Simulation summary

* tetragonal Sc5As4Se [I4/m]: GGA-PBEsol intrinsic (phonon-limited) resistivity along the easy transport direction at 300 K 16.06 micro-ohm cm, ratio of the resistivity along the least conductive direction to that along the most conductive 1.04, phonon-limited electrical resistivity at 77 K from the Ziman formula 1.68 micro-ohm cm, phonon-limited TCR at 300 K 0.388 % per K, Drude relaxation time at 300 K 22.8 fs, ħω_p (PBEsol) 3.60 eV
* trigonal Rb2Mo3O9(SeO3) [P31c]: r²SCAN density ρ 4.34 g/cm^3, E_hull (compound itself excluded from the hull) -25 meV/atom, atomization energy per atom 5.04 eV per atom